Calculated properties

Q: What does ωB97M-V//r²SCAN+rVV10 give for tricarbonyl(trimethylenemethane)ruthenium adsorbed on a full inhibitor layer of butyl(dimethylamino)dimethylsilane (bound by SiMe2(nBu)(NMe2) + H* → SiC6H15* + C2H7N; 2.1 per nm²) on OH-terminated amorphous SiO2 (4.1 OH nm⁻²) (1.45 nm² supercell) (remark: not checked against measurements; one patch of a glass that a learned potential made; the slab has a lower form)?
A: The energy change on adsorption of the intact molecule (negative if bound) is -0.47 eV.